First-principles data

According to MACE-MPA-0 (machine-learned potential), HfTi2SnO8 [P3m1] (remark: doubtful: the cell and its end members may not have kept one structure) has an enthalpy of mixing ΔH<sub>mix</sub> from the P3m1 end members HfTi<sub>3</sub>O<sub>8</sub> and HfSn<sub>3</sub>O<sub>8</sub> of -17.62 meV atom⁻¹.